At the PBE+D3(BJ) level, a neutral Ga vacancy defect (VGa) (site 1 of 4) in Ga$_2$InSe$_3$ (P3m1) (36-atom simulation cell) shows an average nearest-neighbor outward relaxation at the defect site of -0.593 angstrom and a displacement d$_{max}$ of the most displaced host atom of 1.198 angstrom. At the PBE+D3(BJ) level, a neutral Ga-on-In antisite defect (GaIn) in GaInS$_2$ (P6$_3$mc) (+1.5% biaxial strain in the (0001) plane, 32-atom supercell) shows an average nearest-neighbor outward relaxation at the defect site of -0.135 angstrom and a displacement d$_{max}$ of the most displaced host atom of 0.148 angstrom.